{"formula": "electron-impact fragmentation of H₃PO₃ gas into the positive ion HOPHO⁺ and the negative ion OH⁻", "case": "parent molecule: phosphonic acid", "xc": "CCSD(T)//ωB97X-D3(BJ)", "remark": "not checked against measurements", "reaction threshold energy from thermochemistry at 0 K [eV]": 11.56}
{"formula": "CF₃⁻ + VCl₃ fragmentation channel in DEA to gaseous V(CF₃)Cl₃", "xc": "r2SCAN-D4//ωB97X-D3(BJ)", "remark": "not checked against measurements", "reaction threshold energy from thermochemistry at 0 K [eV]": 0.31}
{"formula": "gas-phase ion-pair formation e⁻ + styrene → C8H7⁺ (SMILES [CH]=Cc1ccccc1) (rearranged) + H⁻ + e⁻", "xc": "CCSD(T)//ωB97X-D3(BJ)", "remark": "not checked against measurements", "reaction threshold energy from thermochemistry at 0 K [eV]": 10.44}
{"formula": "gas-phase ion-pair formation e⁻ + SiMe3(OPh) → SiMe3⁺ + OPh⁻ + e⁻", "xc": "PBE0-D3(BJ)//ωB97X-D3(BJ)", "remark": "not checked against measurements", "reaction threshold energy from thermochemistry at 0 K [eV]": 8.17}
{"formula": "gas-phase dissociative ionization e⁻ + CoEt(CO)3 → Co(CO)3⁺ + C2H5 + 2 e⁻", "xc": "r2SCAN-D4//ωB97X-D3(BJ)", "remark": "not checked against measurements; the double hybrid and the other functionals disagree", "reaction threshold energy from thermochemistry at 0 K [eV]": 9.76}
{"formula": "gas-phase dissociative ionization e⁻ + Ga(SMe)3 → Ga(SMe)2⁺ + SMe + 2 e⁻", "xc": "PBE0-D3(BJ)//ωB97X-D3(BJ)", "remark": "not checked against measurements", "reaction threshold energy from thermochemistry at 0 K [eV]": 9.99}
{"formula": "gas-phase ion-pair formation e⁻ + nBuNH2 → CH3CH2CH2CHNH2⁺ + H⁻ + e⁻", "case": "parent molecule: butylamine", "xc": "B2GP-PLYP-D3(BJ)//ωB97X-D3(BJ)", "remark": "not checked against measurements", "reaction threshold energy from thermochemistry at 0 K [eV]": 8.75}
{"formula": "the gas-phase dissociative ionization e⁻ + HfCl(NMe2)3 → HfCl(NMe2)2 + NMe2⁺ + 2 e⁻", "xc": "ωB97M-V//ωB97X-D3(BJ)", "remark": "not checked against measurements; a ground state's spin is unsure; the ion is taken intact, though it has a lower isomer", "reaction threshold energy from thermochemistry at 0 K [eV]": 13.05}
{"formula": "gas-phase reaction e + W(NH₂) → NH₂⁺ + W + 2e", "xc": "r2SCAN-D4//ωB97X-D3(BJ)", "remark": "not checked against measurements; includes a large, rough spin-orbit shift; a ground state's spin is unsure", "reaction threshold energy from thermochemistry at 0 K [eV]": 14.39}
{"formula": "gas-phase dissociative electron attachment e⁻ + 1-C4H8 → CH3CHCHCH2 + H⁻", "case": "parent molecule: 1-butene", "xc": "ωB97M-V//ωB97X-D3(BJ)", "remark": "not checked against measurements", "reaction threshold energy from thermochemistry at 0 K [eV]": 2.77}
{"formula": "electron-impact ion-pair formation from gas-phase CCl₂Br₂ giving CCl₂Br⁺ and Br⁻", "xc": "ωB97M-V//ωB97X-D3(BJ)", "remark": "not checked against measurements", "reaction threshold energy from thermochemistry at 0 K [eV]": 6.88}
{"formula": "gas-phase ion-pair dissociation e⁻ + CF₃CH=CHF → CHFCHCF₂⁺ + F⁻ + e⁻", "case": "parent molecule: (E)-1,3,3,3-tetrafluoropropene", "xc": "CCSD(T)//ωB97X-D3(BJ)", "remark": "not checked against measurements", "reaction threshold energy from thermochemistry at 0 K [eV]": 9.30}
{"formula": "gas-phase dissociative electron attachment e⁻ + Si(vinyl)4 → Si(vinyl)3⁻ + C2H3", "xc": "ωB97M-V//ωB97X-D3(BJ)", "remark": "not checked against measurements", "reaction threshold energy from thermochemistry at 0 K [eV]": 2.81}
{"formula": "the gas-phase dissociative ionization e⁻ + InMe2(OSiMe3) → InMe(OSiMe3) + CH3⁺ + 2 e⁻", "xc": "B2GP-PLYP-D3(BJ)//ωB97X-D3(BJ)", "remark": "not checked against measurements", "reaction threshold energy from thermochemistry at 0 K [eV]": 12.34}
{"formula": "gas-phase dissociative electron attachment e⁻ + Nb(NtBu)(NEt2)3 → Nb(NtBu)(NEt2)2 + NEt2⁻", "xc": "ωB97M-V//ωB97X-D3(BJ)", "remark": "not checked against measurements", "reaction threshold energy from thermochemistry at 0 K [eV]": 2.89}
{"formula": "gas-phase ion-pair formation e⁻ + GeH2(iPr) → GeH2⁻ + iPr⁺ + e⁻", "xc": "CCSD(T)//ωB97X-D3(BJ)", "remark": "not checked against measurements", "reaction threshold energy from thermochemistry at 0 K [eV]": 8.26}
{"formula": "the gas-phase ion-pair formation e⁻ + Ir(Me-amd)(cod) → Ir(cod)⁺ + Me-amd⁻ + e⁻", "case": "Me-amd: N,N'-dimethylacetamidinato, cod: 1,5-cyclooctadiene", "xc": "ωB97M-V//ωB97X-D3(BJ)", "remark": "not checked against measurements", "reaction threshold energy from thermochemistry at 0 K [eV]": 8.99}
{"formula": "gas-phase dissociative ionization e⁻ + Zn(MeCp) → Zn⁺ + MeCp + 2 e⁻", "xc": "B2GP-PLYP-D3(BJ)//ωB97X-D3(BJ)", "remark": "not checked against measurements", "reaction threshold energy from thermochemistry at 0 K [eV]": 9.91}
{"formula": "the gas-phase dissociative ionization e⁻ + AlH(NMe2) → AlH⁺ + NMe2 + 2 e⁻", "xc": "CCSD(T)//ωB97X-D3(BJ)", "remark": "not checked against measurements", "reaction threshold energy from thermochemistry at 0 K [eV]": 10.80}
{"formula": "the gas-phase dissociative electron attachment e⁻ + ZnF(NH2) → ZnF + NH2⁻", "xc": "B2GP-PLYP-D3(BJ)//ωB97X-D3(BJ)", "remark": "not checked against measurements", "reaction threshold energy from thermochemistry at 0 K [eV]": 2.83}
{"formula": "the gas-phase ion-pair formation e⁻ + Al(NMe2)3 → Al(NMe2)2⁺ + NMe2⁻ + e⁻", "xc": "PBE0-D3(BJ)//ωB97X-D3(BJ)", "remark": "not checked against measurements", "reaction threshold energy from thermochemistry at 0 K [eV]": 9.71}
{"formula": "the gas-phase dissociative electron attachment e⁻ + ZnH(OtBu) → ZnH⁻ + OtBu", "xc": "r2SCAN-D4//ωB97X-D3(BJ)", "remark": "not checked against measurements", "reaction threshold energy from thermochemistry at 0 K [eV]": 2.91}
{"formula": "the gas-phase dissociative ionization e⁻ + SeMe(NHMe) → SeMe + NHMe⁺ (rearranged) + 2 e⁻", "xc": "PBE0-D3(BJ)//ωB97X-D3(BJ)", "remark": "not checked against measurements", "reaction threshold energy from thermochemistry at 0 K [eV]": 8.25}
{"formula": "Si(CF₃)F⁻ + F dissociation channel of electron attachment to an isolated Si(CF₃)F₂ molecule", "xc": "ωB97M-V//ωB97X-D3(BJ)", "remark": "not checked against measurements", "reaction threshold energy from thermochemistry at 0 K [eV]": 3.55}